{"formula": "tetragonal LaScCu2", "sg": "P4/mmm, tetragonal", "case": "lattice fixed to that of LaScZn2", "xc": "r2SCAN+SOC", "near-Fermi-level density of states (DOS, window half-width ≈ 0.2 eV) [states/eV per atom]": 0.861, "mean Fermi speed [10⁵ m/s]": 3.872}
{"formula": "tetragonal HfGaAl2", "sg": "I4/mmm, tetragonal", "xc": "SCAN", "near-Fermi-level density of states (DOS, window half-width ≈ 0.2 eV) [states/eV per atom]": 0.276, "mean Fermi speed [10⁵ m/s]": 7.609}
{"formula": "tetragonal ScNbMoGa", "sg": "P4mm, tetragonal", "xc": "r2SCAN+rVV10", "near-Fermi-level density of states (DOS, window half-width ≈ 0.2 eV) [states/eV per atom]": 0.662, "mean Fermi speed [10⁵ m/s]": 3.317}
{"formula": "NbRuIrMo", "sg": "Pmmm", "xc": "vdW-DF3-opt2", "near-Fermi-level density of states (DOS, window half-width ≈ 0.2 eV) [states/eV per atom]": 1.020, "mean Fermi speed [10⁵ m/s]": 5.331}
{"formula": "tetragonal IrGe", "sg": "P4/nmm, tetragonal", "xc": "r2SCAN+rVV10", "near-Fermi-level density of states (DOS, window half-width ≈ 0.2 eV) [states/eV per atom]": 0.677, "mean Fermi speed [10⁵ m/s]": 4.762}
{"formula": "tetragonal MgFeGa", "sg": "I4mm, tetragonal", "xc": "PBEsol+SOC", "remark": "not the ground state", "near-Fermi-level density of states (DOS, window half-width ≈ 0.2 eV) [states/eV per atom]": 0.826, "maximum atom-resolved spin moment [Bohr magnetons]": 0.642, "largest orbital moment magnitude on any atom [Bohr magnetons]": 0.014}
{"formula": "tetragonal CrMn2Ni", "sg": "P4/mmm, tetragonal", "case": "[100] axis strained uniaxially by +0.75%", "xc": "DFT (LDA)", "remark": "doubtful", "near-Fermi-level density of states (DOS, window half-width ≈ 0.2 eV) [states/eV per atom]": 1.105, "mean Fermi speed [10⁵ m/s]": 1.938, "spin polarization near EF [%]": -15.41, "maximum atom-resolved spin moment [Bohr magnetons]": 2.807}
{"formula": "tetragonal YCu2Sn", "sg": "I4/mmm, tetragonal", "case": "lattice fixed to that of YRh2Sn", "xc": "DFT-HSE06", "near-Fermi-level density of states (DOS, window half-width ≈ 0.2 eV) [states/eV per atom]": 0.259, "mean Fermi speed [10⁵ m/s]": 8.630}
{"formula": "TiNbC2", "sg": "Pmm2", "case": "on the lattice of WNbC2", "xc": "r2SCAN+rVV10", "near-Fermi-level density of states (DOS, window half-width ≈ 0.2 eV) [states/eV per atom]": 0.738, "mean Fermi speed [10⁵ m/s]": 2.862}
{"formula": "L11 PtCu", "xc": "DFT-HSE06", "near-Fermi-level density of states (DOS, window half-width ≈ 0.2 eV) [states/eV per atom]": 0.298, "mean Fermi speed [10⁵ m/s]": 10.61}
{"formula": "orthorhombic ZrTa2Ge2Si4", "sg": "C222, orthorhombic", "xc": "DFT-r2SCAN", "near-Fermi-level density of states (DOS, window half-width ≈ 0.2 eV) [states/eV per atom]": 0.199}
{"formula": "hexagonal ordered Mo0.75W0.25N", "sg": "P-6m2, hexagonal", "case": "+1.6% strain along [11-20], no Poisson relaxation", "xc": "DFT-PBEsol", "near-Fermi-level density of states (DOS, window half-width ≈ 0.2 eV) [states/eV per atom]": 0.532, "energy relative to the unstrained structure [meV per atom]": 5.021, "axial stress under uniaxial loading (tensile positive) [GPa]": 9.884}
{"formula": "trigonal ordered ZrS1.5Te0.5", "sg": "P3m1, trigonal", "case": "biaxially strained by -0.5% in the (0001) plane", "xc": "HISS", "near-Fermi-level density of states (DOS, window half-width ≈ 0.2 eV) [states/eV per atom]": 0.112}
{"formula": "hexagonal NbRuIr", "sg": "P63/mmc, hexagonal", "xc": "DFT-r2SCAN", "near-Fermi-level density of states (DOS, window half-width ≈ 0.2 eV) [states/eV per atom]": 0.560, "isotropically averaged Drude plasma energy [eV]": 4.270, "in-plane Drude plasma frequency [eV]": 4.084, "bare c-axis plasma frequency ωp,c [eV]": 4.619, "orientationally averaged ρλ figure of merit [10⁻¹⁶ Ω m²]": 13.95, "(ρλ)_ab [10⁻¹⁶ Ω m²]": 14.87}
{"formula": "tetragonal Pt3IrSi2", "sg": "P-4m2, tetragonal", "xc": "DFT (LDA)", "near-Fermi-level density of states (DOS, window half-width ≈ 0.2 eV) [states/eV per atom]": 0.149}
{"formula": "SrAgSi3", "sg": "I4mm", "case": "-1.2% biaxial strain in the (110) plane", "xc": "r2SCAN-L", "near-Fermi-level density of states (DOS, window half-width ≈ 0.2 eV) [states/eV per atom]": 0.249, "energy relative to the unstrained structure [meV per atom]": 1.967, "avg. in-plane stress (+ = tension) [GPa]": -1.282}
{"formula": "CaF2-type platinum dialuminide", "case": "-3.6% strain along [001], no Poisson relaxation", "xc": "LAK", "near-Fermi-level density of states (DOS, window half-width ≈ 0.2 eV) [states/eV per atom]": 0.369, "mean Fermi speed [10⁵ m/s]": 10.38, "energy relative to the unstrained structure [meV per atom]": 13.70, "axial stress under uniaxial loading (tensile positive) [GPa]": -7.261}
{"formula": "cubic trichromium silicide (Cr3Si)", "sg": "Fm-3m, cubic", "xc": "optB88-vdW", "remark": "doubtful", "near-Fermi-level density of states (DOS, window half-width ≈ 0.2 eV) [states/eV per atom]": 0.844, "mean Fermi speed [10⁵ m/s]": 2.597, "spin polarization near EF [%]": -7.82, "maximum atom-resolved spin moment [Bohr magnetons]": 0.975}
{"formula": "Cu3Sn", "sg": "P63/mmc", "case": "+3% biaxial strain in the (11-20) plane, other dimensions held", "xc": "DFT-HSE06", "near-Fermi-level density of states (DOS, window half-width ≈ 0.2 eV) [states/eV per atom]": 0.196, "energy relative to the unstrained structure [meV per atom]": 17.17, "avg. in-plane stress (+ = tension) [GPa]": 6.039}
{"formula": "orthorhombic distrontium copper trioxide (Sr2CuO3)", "sg": "Immm, orthorhombic", "xc": "EV93", "near-Fermi-level density of states (DOS, window half-width ≈ 0.2 eV) [states/eV per atom]": 0.119}
{"formula": "W5Mo", "sg": "P-3m1", "xc": "DFT-HSE06", "near-Fermi-level density of states (DOS, window half-width ≈ 0.2 eV) [states/eV per atom]": 0.319}
{"formula": "tetragonal BaAuIn3", "sg": "I4mm, tetragonal", "xc": "DFT (LDA)", "near-Fermi-level density of states (DOS, window half-width ≈ 0.2 eV) [states/eV per atom]": 0.391}
{"formula": "rhombohedral BaCuZnAl", "sg": "R3m, rhombohedral", "xc": "PBEsol+D3(BJ)", "near-Fermi-level density of states (DOS, window half-width ≈ 0.2 eV) [states/eV per atom]": 0.577, "mean Fermi speed [10⁵ m/s]": 4.675}
{"formula": "tetragonal Fe4Ag5", "sg": "I4/mmm, tetragonal", "case": "lattice fixed to that of Fe4Pt5", "xc": "DFT-PBEsol", "near-Fermi-level density of states (DOS, window half-width ≈ 0.2 eV) [states/eV per atom]": 0.549, "spin polarization near EF [%]": -37.00, "maximum atom-resolved spin moment [Bohr magnetons]": 2.462}